{"formula": "Rh6Zr5Sc (010)", "sg": "Cmmm, orthorhombic", "case": "13.8 Å film", "xc": "PBEsol", "surface formation energy [J/m^2]": 1.6}